We ran PBEsol on PbGeSi₆ (R3m) (remark: without LO-TO splitting) and found that its highest zone-center phonon frequency is 463 cm-1. We ran EAM (force field) on C16 NiZr₂ (I4/mcm) (uniaxial [110] strain of +2.25%, laterally clamped) (remark: without LO-TO splitting) and found that its highest zone-center phonon frequency is 254 cm-1.